Simulation summary

(10-10)-oriented ruthenium with a clean surface, etch step HF(g) → F (on 1 Ru) + H (on 3 Ru) (HF breaking its H-F bond), 0.92 nm² cell / transition-state theory on rev-vdW-DF2//r²SCAN+rVV10 (remark: not checked against measurements; its electronic state is in doubt; r2SCAN+rVV10's magnetism here may be an artefact) / log10 of the rate per vacant site in s⁻¹ for barrier crossing from the gas phase, 1 Torr and 600 °C: 4.5 / log10 of the rate constant (s⁻¹) from the adsorbed state at 25 °C: 10.5 / log10 of the rate constant (s⁻¹) from the adsorbed state at 250 °C: 11.2 / log10 of the rate constant (s⁻¹) from the adsorbed state at 600 °C: 11.6